First-principles data

tetragonal NpOI (P4/nmm) by sX-LDA => largest local magnetic moment (spin contribution) 3.990 Bohr magnetons
monoclinic IrPdSi2 (P21/m) by DFT-r2SCAN => minimum nearest-neighbour distance 2.389 Å
SnTe (P63/mmc), (11-20) surface, 10.8 Å film by DFT-PBEsol => DOS within ~0.2 eV of EF 0.236 states/eV per atom
HfGe3O8 (P2/m), neutral O vacancy (site 2 of 4), 48-atom cell, from the pure elements by DFT-r2SCAN => defect formation enthalpy ΔHf 5.17 eV
monoclinic BiIn3Se6(010) surface (P21/m), 8.3 Å thin film by DFT-r2SCAN => IP 6.06 eV
monoclinic LaNi6Cu6 (C2/m), Au replacing Ni (Au_{Ni}) (12-fold site), 1 out of 12 by AM05 (remark: doubtful: it includes the strain energy of another functional's geometry) => substitution energy -0.09 eV
La5Ru2Sn (Fmmm), Zr substituting for La (4-fold site), 1 in 20 by optB88-vdW => DOS within ~0.4 eV of EF 0.905 states/eV per atom
Pb2Bi2S5 (P-3m1), sheet, 1 layer by rev-vdW-DF2 => cleaving energy 0.29 J m⁻²
trigonal Ta19MoNb4C12 (P3m1) by DFT-r2SCAN => DOS within ~0.4 eV of EF 0.285 states/eV per atom
cubic NbGe(001) surface (P213), 12.7 Å thin film by DFT-HSE06 => DOS within ~0.2 eV of EF 0.350 states/eV per atom
monoclinic Zr6C3O2 (C2/m), neutral O vacancy defect (Vac_{O}), 33 atoms per supercell, pure elements as reference by DFT-r2SCAN => defect formation enthalpy ΔHf 5.71 eV
VOF (P41212), (100) surface, 9.2 Å film by DFT-r2SCAN => CBM depth below vacuum 5.07 eV
tetragonal NaLaTiO4(100) surface (P4/nmm), 9.4 Å thin film by DFT-r2SCAN => CBM depth below vacuum 2.03 eV
VSe2H (R3m), sheet, 1 layer by HSE06+D3(BJ) => theoretical minimum direct band gap 2.612 eV
rhombohedral NaCd4As3(11-20) surface (R-3m), 8.9 Å thin film by DFT-HSE06 => theoretical minimum direct band gap 0.564 eV
monoclinic KTeOF3 (P21), Bi replacing Te (Bi_{Te}), 1 out of 4 by DFT-HSE06 (remark: doubtful) => theoretical max. energy gap near EF 3.140 eV
triclinic Y4HfZrO10 (P-1), N replacing O (N_{O}) (site 4 of 5), 1 out of 20 by DFT-HSE06 (remark: doubtful) => theoretical max. energy gap near EF 2.709 eV
trigonal RbCdSbBr6 (P312) by DFT-r2SCAN => average volume per atom 38.2 Å^3/atom
tetragonal HfZr2Zn3 (P4/mmm) by DFT-PBEsol => average volume per atom 17.7 Å^3/atom
orthorhombic Mg2Cd3AgCu2 (C222) by vdW-DF => DOS within ~0.4 eV of EF 0.267 states/eV per atom
SrSn2Se3 (P-3m1), (10-10) surface, 11.1 Å film by DFT-HSE06 => IP 5.11 eV
B2 PdAl (Pm-3m), Pt substituting for Pd, 1 in 16 by optB86b-vdW => DOS within ~0.4 eV of EF 0.336 states/eV per atom
Ru9Zn7Sb8 (Fm-3m), In substituting for Zn (8-fold site), 1 in 7 by PET-OMat-S (machine-learned potential) => substitution energy 1.19 eV
HfZr3O8 (I-42m), neutral Hf vacancy, 48-atom cell by HLE16 => total spin moment per cell 4.002 Bohr magnetons, largest local magnetic moment (spin contribution) 0.803 Bohr magnetons
tetragonal Ti3WRu2 (P4/mmm) by DFT-HSE06 => theoretical energy band gap 0.00 eV
Li2YScSe4 (P2/m) by DFT-HSE06 => theoretical max. energy gap near EF 2.202 eV, theoretical highest occupied to lowest unoccupied eigenvalue gap 2.202 eV
MgCd2HgTe4 (R3m) by DFT-PBEsol => C13 27.14 GPa, C33 64.14 GPa, C44 11.55 GPa, polycrystalline Poisson's ratio ν (Hill average) 0.349, polycrystalline longitudinal elastic wave velocity vl 3.147 km/s, isotropic aggregate VS 1.515 km/s
TaNbNi2 (Imma) by MACE-MPA-0 (machine-learned potential) => ΔEf -0.18 eV atom⁻¹
trigonal SrAuSi (P-3m1) by DFT (LDA) => DOS within ~0.4 eV of EF 0.632 states/eV per atom
γ-Nb4N3 (I4/mmm), Al substituting for Nb (5-fold site), 1 in 20 by DFT-PBEsol => DOS within ~0.4 eV of EF 0.402 states/eV per atom
tetragonal Au8Ge(110) surface (I4/mmm), 12.3 Å thin film by DFT-r2SCAN => average distance from each atom to its closest neighbor 2.763 Å, slab thickness between the outermost nuclei 10.44 Å, minimum nearest-neighbour distance 2.646 Å
Pt6Cu5Al (Cmmm), (010) surface, 11.7 Å film by DFT (LDA) => vacuum work function 5.41 eV